First-principles data

Crystal & Space group & Functional & Remark & Enthalpy of formation [eV/atom] \\
\hline
trigonal Mg$_{2}$Pd$_{3}$Ga & P$\bar{3}$m1, No. 164 & hybrid DFT (HSE06) & - & -0.87 \\
Ag2N2C2SO & Pm & MACE-MPA-0+D3(BJ) (machine-learned potential) & doubtful: it relaxed to a cell whose proportions differ from the given one's by over 8% & -0.05 \\
orthorhombic KNa$_{2}$H$_{3}$ & Immm, No. 71 & DFT (PBEsol) & - & -0.19 \\
monoclinic Ca$_{2}$ZnIn$_{3}$ & Cm, No. 8 & BEEF-vdW & doubtful: it includes the strain energy of another functional's geometry & -0.34 \\